We ran rMGGAC on Ag3TlZrS4 (space group No. 215) and found that its hole mass (harmonic mean over directions) is 0.898 m_e.
When Nb2MoO8 (space group No. 35) ((001) in-plane biaxial strain of +3%) is calculated with SCAN, the hole mass (harmonic mean over directions) is 2.396 m_e.